{"compound": "CsMg2Cd2As3", "space_group": "Pmmm", "method": "PBEsol", "lowest optical phonon at the zone centre (negative if imaginary) [cm⁻¹]": 39.51}